compound  case  functional  remark  result
gas-phase reaction WO2Cl2 → WOCl2 + O  -  a collision-limit estimate on ωB97M-V//PBE0-D3(BJ)  not checked against measurements; unsure, as CCSD(T) disagrees; a ground state's spin is unsure  common logarithm of an upper bound on the high-pressure-limit rate constant in s⁻¹ at 200 °C -54.0; common logarithm of an upper bound on the high-pressure-limit rate constant in s⁻¹ at 300 °C -41.4; common logarithm of an upper bound on the high-pressure-limit rate constant in s⁻¹ at 400 °C -32.6
amorphous In-Zn oxide (In:Zn = 1:2)  O atom (bonded to 1 In and 3 Zn; 2.77 Å from the defect) at interstitial H (charge +1; as a hydroxyl; nearest metals Zn at 2.4 Å, Zn at 2.6 Å, Zn at 2.6 Å, In at 2.7 Å and Zn at 2.8 Å)  HSE06 on r2SCAN geometries  such values missed their lab check; a learned potential made the glass  ¹⁷O quadrupole coupling constant (C_Q) 2.33 MHz
hydrolytic Si–O bond scission in water for the SiH(OH)2–OSiH3 cluster model of hydrogen silsesquioxane (HSQ)  associative mechanism, in pure water, 3 extra water molecules treated explicitly  B3LYP-D4/C-PCM  this method missed its lab check  G(top) − G(bottom) at 25 °C for the two points that set the ωB97M-V barrier 85.1 kJ/mol
gaseous AlMe2(Me-amd)  Me-amd: N,N'-dimethylacetamidinato  PBE0-D3(BJ)  -  permanent dipole moment 3.95 D; HOMO energy, E_HOMO -6.21 eV; computed HOMO/LUMO gap, ΔEH-L 5.80 eV; ZPE 532.6 kJ/mol; standard molar entropy at 298 K 486 J/(mol K); calculated harmonic wavenumber of the strongest IR absorption band 1605 cm-1